gaseous MnCp(CO)(NH3)⁺, sextet, cation of: ammine(carbonyl)(cyclopentadienyl)manganese by ωB97X-D3(BJ) (remark: a ground state's spin is unsure) => Hirshfeld spin on the bound CO 0.08, Hirshfeld ρ<sub>spin</sub>(NH3) 0.07